ytterbium cadmium germanide YbCdGe in P31m, neutral Cd on the Ge site (Cd_Ge) (next to 6 Cd and 3 Yb), 27-atom cell, from the pure elements by PET-OMat-S (machine-learned potential) → defect formation energy -0.05 eV
Hf2FeCu intermetallic in Fm-3m, neutral Cu on the Hf site (Cu_Hf), 32-atom cell, from the pure elements by PET-OMat-S (machine-learned potential) → defect formation energy 0.95 eV
YPdGa2Al4 intermetallic in P4/mmm, neutral Ga self-interstitial (Ga_i), 32-atom cell, from the pure elements by MS1 (remark: doubtful: it includes the strain energy of another functional's geometry) → defect formation energy 1.78 eV
Sc3In2GaN6 in Amm2, neutral N vacancy (site 6 of 6), 24-atom cell, from the pure elements by HSE06 (remark: doubtful: it includes the strain energy of another functional's geometry) → defect formation energy 3.21 eV
CoO2Rb5Te in P4/mmm, neutral vacant Rb site (Va_Rb) (10-fold site), 36-atom cell, from the pure elements by r2SCAN → defect formation energy 0.98 eV
ScPtPdZn intermetallic in I-4m2, neutral vacant Pt site (Va_Pt), 32-atom cell, from the pure elements by PBEsol → defect formation energy 2.53 eV
indium gallium aluminum phosphide In4Ga2AlP7 in Cm, neutral In self-interstitial (In_i), 42-atom cell, from the pure elements by r2SCAN+rVV10 (remark: doubtful) → defect formation energy 4.38 eV
zinc tin arsenide Zn2SnAs3 in Cc, neutral vacant Zn site (Va_Zn) (site 1 of 2), 36-atom cell, from the pure elements by SOGGA11 (remark: doubtful: it includes the strain energy of another functional's geometry) → defect formation energy 0.64 eV
In12GaSn3 intermetallic in P4/mmm, neutral Ga self-interstitial (Ga_i), 32-atom cell, from the pure elements by LDA (remark: doubtful: it includes the strain energy of another functional's geometry) → defect formation energy 0.11 eV
SnPt2S2Se4 in Cm, neutral Sn-on-Pt antisite (next to 6 Se), 36-atom cell, from the pure elements by optB88-vdW (remark: doubtful: it includes the strain energy of another functional's geometry) → defect formation energy 0.41 eV
Co4Ge2Si2Zr3 in Immm, neutral vacant Si site (Va_Si), 33-atom cell, from the pure elements by r2SCAN → defect formation energy 4.15 eV
IMo3S3 in R-3, neutral vacant Mo site (Va_Mo), 28-atom cell, from the pure elements by PBEsol → defect formation energy 2.53 eV
MgTiIrRh intermetallic in F-43m, neutral vacant Ir site (Va_Ir), 32-atom cell, from the pure elements by r2SCAN → defect formation energy 2.93 eV
RuRhAl12 intermetallic in Amm2, neutral N in an interstitial position (N_i), 28-atom cell, from the pure elements by HSE06 (remark: doubtful: it includes the strain energy of another functional's geometry) → defect formation energy -1.55 eV
francium thallium fluoride Fr4TlF5 in I4, neutral Fr on the Tl site (Fr_Tl), 40-atom cell, from the pure elements by r2SCAN+rVV10 → defect formation energy -1.79 eV
indium aluminum antimonide In5AlSb6 in P-4m2, neutral vacant In site (Va_In) (site 1 of 3), 24-atom cell, from the pure elements by LDA (remark: doubtful: it includes the strain energy of another functional's geometry) → defect formation energy 2.69 eV
RuSn in Pm-3m, neutral Sn vacancy, 32-atom cell, Sn-rich by PBEsol (remark: doubtful) → defect formation energy 1.81 eV
BaLaF5 in C2/c, neutral La-on-Ba antisite, 28-atom cell, from the pure elements by r2SCAN+rVV10 (remark: doubtful: it includes the strain energy of another functional's geometry) → defect formation energy 1.82 eV
magnesium lead selenide Mg3Pb4Se7 in C2/m, neutral vacant Mg site (Va_Mg) (site 1 of 2), 42-atom cell, from the pure elements by r2SCAN → defect formation energy 3.40 eV
Sr3Pd4Sn7 intermetallic in P-1, neutral vacant Sn site (Va_Sn) (5-fold site), 28-atom cell, from the pure elements by rMS-RPBEl (remark: doubtful: it includes the strain energy of another functional's geometry) → defect formation energy 1.52 eV
zirconium iridium platinum silicide Zr2Ir3PtSi4 in P-4m2, neutral vacant Ir site (Va_Ir) (5-fold site), 40-atom cell, from the pure elements by r2SCAN → defect formation energy 2.74 eV
Bi2Sb4SeTe8, neutral Te-on-Bi antisite (next to 2 Se and 4 Te) in a sheet, 30-atom cell, from the pure elements by r2SCAN+D3(BJ)-ATM (remark: doubtful: it includes the strain energy of another functional's geometry) → defect formation energy 1.47 eV
C2N2PbS2 in C2/c, neutral N on the C site (N_C), 28-atom cell, from the pure elements by HSE06 → defect formation energy 1.37 eV
In7P4Sb3 in P1, neutral In on the P site (In_P) (site 3 of 4), 28-atom cell, from the pure elements by r2SCAN+SOC (remark: doubtful: it includes the strain energy of another functional's geometry) → defect formation energy 1.97 eV
AsBiRh2 in P2_1/c, neutral vacant As site (Va_As), 32-atom cell, from the pure elements by BEEF-vdW (remark: doubtful: it includes the strain energy of another functional's geometry) → defect formation energy 1.97 eV
Ba2Ca2PBiO in I4mm, neutral Ca interstitial, 35-atom cell, from the pure elements by vdW-DF2 (remark: doubtful: it includes the strain energy of another functional's geometry) → defect formation energy 2.91 eV
ScHfZr6 intermetallic in Amm2, neutral Sc on the Zr site (Sc_Zr) (site 2 of 4), 32-atom cell, from the pure elements by HSE06 (remark: doubtful: it includes the strain energy of another functional's geometry) → defect formation energy -0.09 eV
Ti6CoSe2 in P31m, neutral Co-on-Ti antisite (12-fold site), 27-atom cell, from the pure elements by PBEsol → defect formation energy 0.96 eV
Sc3Si2 in P4/mbm, neutral Sc vacancy (4-fold site), 30-atom cell, Sc-rich by PET-MAD-S 1.6 (machine-learned potential) → defect formation energy 2.26 eV
Ba2Pd6AlB in C2/m, neutral H interstitial, 30-atom cell, from the pure elements by N12 (remark: doubtful: it includes the strain energy of another functional's geometry) → defect formation energy 0.17 eV
ruthenium zinc gallium germanide Ru4Zn2GaGe in P4/mmm, neutral Ru on the Ge site (Ru_Ge), 32-atom cell, from the pure elements by SevenNet-0 (machine-learned potential) → defect formation energy 1.62 eV
C2N4Ta3W3 in P3m1, neutral vacant N site (Va_N) (site 1 of 4), 48-atom cell, from the pure elements by r2SCAN+SOC (remark: doubtful: it includes the strain energy of another functional's geometry) → defect formation energy 3.90 eV